Within GGA-PBEsol, a Na-on-Cu substitution (NaCu) in L12 Cu3Au (1 out of 24) is found to have a density of states N(E) averaged over approximately EF ± 0.4 eV of 0.290 states/eV per atom.
Within HISS, the (010) Sn2CaS5 surface [P-1, No. 2] (12.8 Å thick film) is found to have an electron affinity χ of 4.93 eV.
Within r2SCAN meta-GGA, the (001) V2NiO6 surface [C2/c, No. 15] (10.6 Å thick film) is found to have a magnetization M of 0.22 μB/atom.
Within TPSS, I substituting for Te (4-fold site) in Rh3Te8 [R-3] (1 in 24) (remark: doubtful: it includes the strain energy of another functional's geometry) is found to have a ΔE_sub of 0.86 eV.